Calculated properties

Compound & System & Theory & Remark & Result \\
\hline
dried amorphous SiO2, with strained, exposed Si and 1.4 free OH per nm² & surface Si atom (bonded to 3 O, and to Cl of the adsorbate; 1.5 Å below the adsorbate-free surface's top heavy atom) beside reacted HfCl4 (split into Cl3Hf (on O) and Cl (on Si)), coverage 0.69 per nm² & HSE06 ΔSCF on r²SCAN+rVV10 geometries & its lab check passed, but had no case like this; one small patch, and a learned potential made the glass; the surface is metastable, as it has a lower form; other products may be lower & core-level Si 2p3/2 binding energy (from the vacuum level of the adsorbate-free surface, calibrated to one measured line) 109.23 eV; core-level Si 2p3/2 binding-energy shift (relative to the substrate's own line) 0.38 eV \\
dimerized Si(100) (2×1) with a monolayer of H, one on each dimer atom & surface Si atom (bonded to H and 2 Si, and to C of the adsorbate; 0.1 Å above the adsorbate-free surface's top heavy atom; one of 2 alike) beside reacted NiCp2 (inserted into a surface Si-Si bond), surface concentration Γ = 0.85 nm⁻² & r²SCAN ΔSCF on r²SCAN+rVV10 geometries & its lab check passed, but had no case like this; other products may be lower & core-level Si 2p3/2 binding energy (from the vacuum level of the adsorbate-free surface, calibrated to one measured line) 104.18 eV; core-level Si 2p3/2 binding-energy shift (relative to the substrate's own line) 0.34 eV; initial-state part of the Si 2p3/2 shift (relative to the substrate's own line) -0.06 eV; final-state (screening) part of the Si 2p3/2 shift (relative to the substrate's own line) 0.40 eV \\